Computed values

Antimony incorporated on the silicon sublattice in Ir4SiGe3 (R3, no. 146) (1 in 4) was studied in GGA-PBEsol, where its unit cell dimension a equals 6.897 Å, its lattice parameter c equals 8.403 Å, its ⟨d⟩ from the doped site to its 13 NNs equals 2.875 Å and its volumetric strain based on volume per atom equals 2.385 %.